Calculated properties

At the GGA-PBE level, a neutral Al-on-As antisite in Al3PAs2 (Imm2) (30-atom cell) (remark: doubtful: the moment doesn't fit the electron count, so bands are partly filled on this k-mesh) shows a net spin moment of the cell of 1.493 μB and a largest spin moment on one atom of 0.137 μB.